Simulation summary

We ran r2SCAN on HSE06 geometries on the Sb–Zn complex (Sb_Si–Zn_Si) in Si (silicon) (charge 0, spin 1/2, about Cs symmetry, nucleus: Si with 4 Si at 2.36 to 2.37 Å, 2.36 Å from the atom with the most spin, mean of 2 alike) (remark: probably depends on the cell's size) and found that its Voronoi atomic spin population ρ is 0.031 electrons. When a vacancy on the Hf sublattice in HfO2 (hafnia) (Pca21, No. 29) (charge -1, spin 1/2, about C1 symmetry, nucleus: Hf with 7 O at 2.06 to 2.39 Å, 3.23 Å from the atom with the most spin) is calculated with DD-PBE0 on HSE06 geometries (remark: the state is in doubt; the electron may be partly the host's own), the Voronoi atomic spin population ρ is -0.003 electrons. When the F–O complex (F_i–O_i) in 4H-silicon carbide (4H polytype, charge 0, spin 1/2, about Cs symmetry, nucleus: Si with 4 C at 1.85 to 1.89 Å, 1.85 Å from the atom with the most spin, mean of 2 alike) is calculated with r2SCAN on HSE06 geometries (remark: this charge is never the stable one), the Voronoi atomic spin population ρ is 0.006 electrons. When substitutional Cr on the Si site in beta-silicon nitride (P63/m, No. 176) (charge 0, spin 1, about Cs symmetry, nucleus: Cr with 4 N at 1.79 to 1.84 Å, part of the defect and with the most spin) is calculated with r2SCAN on HSE06 geometries, the Voronoi atomic spin population ρ is 1.856 electrons. We ran PBEsol on HSE06 geometries on interstitial Fe in alpha-quartz SiO2 (P3221) (charge +1, spin 3/2, about C2 symmetry, nucleus: Si with 4 O at 1.59 to 1.65 Å, 2.73 Å from the atom with the most spin) and found that its Voronoi atomic spin population ρ is -0.001 electrons. When substitutional Y on the Al site in alpha-aluminum oxide (charge +1, spin 1/2, about C1 symmetry, nucleus: Al with 5 O at 1.79 to 2.00 Å, 2.34 Å from the atom with the most spin) is calculated with PBEsol on HSE06 geometries, the Voronoi atomic spin population ρ is -0.001 electrons.